Simulation summary

Q: What does LC-ωPBE-D3(BJ)/SMD//B3LYP-D4 give for the aqueous cleavage of the Si-O bond of Si(OSiH3)2(CH3)-OSiH3 (a cluster model of a low-k organosilicate) by F⁻ with NH4⁺ (3 further explicit waters, etchant at 1 mol/L, its parts already together, associative path) (remark: this method missed its lab check)?
A: The effective activation Gibbs energy at 25 °C (maximum rise above the lowest preceding minimum, reactants included) is 81.8 kJ mol⁻¹ and the log₁₀(k_TST/s⁻¹) per bond (25 °C, [preassociated etchant] = 1 M) is -1.5.

Q: What does PBEsol at r2SCAN's lattice give for a B atom occupying a Mg lattice site next to a Ti atom occupying a Mg lattice site in MgO (Fm-3m, #225) (charge +2, C1 but nearly Cs symmetry, local vibrational mode: the 3rd highest of 4, mostly of atoms other than the defect's B) (remark: its lab check passed, but had no case like this)?
A: The mode frequency (harmonic) is 843 cm^-1.

Task: estimate the scalar-relativistic PBE0 result for an isolated pair of neutral Ti and Pt atoms (lowest electronic state found, head-on collision, by centre-of-mass energy) (remark: not checked against measurements).
Answer: closest-approach distance at 300 eV 0.853 angstrom, closest-approach distance at 1000 eV 0.636 angstrom and closest-approach distance at 3000 eV 0.4543 angstrom

Task: estimate the r2SCAN+rVV10 result for originally bare TiN(100) in which 1.4 N per nm² were replaced by 3 F apiece (periodic surface cell, 0.71 nm² in area) (remark: from a provisional projection).
Answer: bond-averaged F-Ti ICOHP for added F atoms with Ti coordination number 1 -5.69 eV and average F–Ti ICOBI of added F atoms coordinated to 1 Ti 0.77

Task: estimate the HSE06 result for N in an interstitial position in ordered Hf0.5Zr0.5O2 (P-1, #2) (atomically ordered alloy) (remark: a lower state may be missing; the guest may have taken a host atom's site; the host's gap may be too narrow; this method missed its lab check).
Answer: (-3/-1) transition level above the valence band 3.65 eV and (-3/-1) transition level below the conduction band 1.80 eV

Q: What does rev-vdW-DF2//r2SCAN+rVV10 give for the reaction Si* + 2 BCl3(g) → [2 B in Si's place, with 2 Cl adsorbed]* + SiCl4(g) at a top Si atom (originally bonded to 4 O) on amorphous SiO2 (1.4 free OH per nm²) (periodic surface cell, 1.45 nm² in area) (remark: not checked against measurements; a state may be metastable; one patch of a glass that a learned potential made; the site is in a strained three-membered ring; the surface is metastable, as it has a lower form)?
A: The energy of reaction for the conversion is -2.90 eV.

Task: estimate the PBEsol result for the step (edge ∥ [011]) on the (100) surface (Al termination) of NiAl (Pm-3m, #221) (unreconstructed, one layer high, from the vicinal (2 -1 1) surface with terraces 4.0 Å wide, second lowest-energy edge termination in PBEsol at midway chemical potentials, whose least coordinated atom is Ni with 8 neighbours, with 1 fewer Al atom per period than the crystal and its terraces would have) (remark: the same calculation in r2SCAN+rVV10 missed its lab check).
Answer: E_step per period (μ halfway between the pure-element limits) 521 meV, ledge energy per unit length at the centre of the chemical potential window set by the pure elements 128.8 meV/Å, formation energy per step period at the chemical potential of elemental nickel -158 meV and formation energy per step period at the chemical potential of elemental aluminum 1201 meV

Task: estimate the HSE06 on r2SCAN geometries result for an O atom (bonded to 2 In and 1 Ga; 3.92 Å from the defect) at an O vacancy holding two H (charge 0; as two H on metals; the missing O was bonded to 3 In and 1 Zn; nearest metals In at 1.8 Å, Zn at 2.0 Å, In at 2.2 Å, In at 2.6 Å and Ga at 3.5 Å) in non-crystalline InGaZnO4 (remark: such values missed their lab check; a learned potential made the glass; includes a lasting rearrangement of the glass).
Answer: electric quadrupole coupling constant C_Q of the O-17 nucleus 6.00 MHz

Task: estimate the PBEsol (partly with r2SCAN force constants) + T-matrix and Boltzmann transport result for a Na atom occupying a Hf lattice site in monoclinic HfO2 (defects of charge -3 at 1 x 10^20 /cm^3, no scattering by free electrons or holes, axis convention c > b > a) (remark: the same calculation in r2SCAN missed its lab check on dopants that give free carriers; the defect's scattering is probably a little low; the host's anharmonic force constants fit less well than usual).
Answer: κL along a at 300 K 10.1 W/(m K), lattice thermal conductivity along the b axis at 300 K 11.7 W/(m K) and lattice contribution to the thermal conductivity normal to both the a and b axes at 300 K 8.85 W/(m K)

Q: What does HSE06 on r2SCAN geometries give for a Zn atom (bonded to 4 O; 3.66 Å from the defect) at an O vacancy holding one H (charge +1; as H on metal; the missing O was bonded to 1 In and 2 Zn; nearest metals Zn at 1.9 Å, In at 2.0 Å, Zn at 2.0 Å, In at 3.2 Å and Zn at 3.3 Å) in a-In-Zn-O (cation ratio In:Zn = 1:2) (remark: such values missed their lab check; a learned potential made the glass)?
A: The C_Q(⁶⁷Zn) is 31.2 MHz.

Q: What does ωB97M-V/SMD//B3LYP-D4 give for the aqueous cleavage of the Si-C bond of Si(OH)3-CH2SiH3 (a cluster model of SiC or SiCO) by OH⁻ with N(CH3)4⁺ (associative reaction path, 1 M etchant as a preformed complex, 3 added explicit waters) (remark: this method missed its lab check; the change with temperature is unreliable)?
A: The effective activation Gibbs energy at 80 °C (maximum rise above the lowest preceding minimum, reactants included) is 105.0 kJ mol⁻¹ and the log₁₀(k_TST/s⁻¹) per bond (80 °C, [preassociated etchant] = 1 M) is -2.7.

Task: estimate the ωB97M-V//ωB97X-D3(BJ) result for the gas-phase ion-pair formation e⁻ + SbH2(iPr) → SbH(iPr)⁺ (rearranged) + H⁻ + e⁻ (remark: not checked against measurements).
Answer: reaction threshold energy from thermochemistry at 0 K 9.61 eV